Calculated properties

## gaseous Fe(C5H4Me)2, from the P21/c crystal, 4 f.u. per primitive cell
rev-vdW-DF2 results
lowest harmonic wavenumber: 32 cm-1